Calculated properties

amorphous InGaZnO4, O atom (bonded to 1 In, 1 Ga and 1 Zn; to 2 In, 1 Ga and 1 Zn without the defect; 3.82 Å from the defect) at an O vacancy holding two H (charge 0; as two H on metals; the missing O was bonded to 1 In, 1 Ga and 1 Zn; nearest metals Ga at 1.8 Å, Zn at 2.2 Å, In at 2.3 Å, Zn at 2.8 Å and Ga at 3.6 Å); LAK on r2SCAN geometries (remark: such values missed their lab check; a learned potential made the glass; includes a lasting rearrangement of the glass); nuclear quadrupole coupling constant C_Q of ¹⁷O -2.37 MHz